Calculated properties

We ran r2SCAN with HSE06 band edges on Mg-site Al (Al_Mg) in MgZn7Se8 in F-43m, cubic (at the allowed chemical potentials that minimize its formation energy) and found that its formation energy at the VBM for charge state +1 is -1.80 eV and its formation energy at the VBM for charge state 0 is 0.66 eV.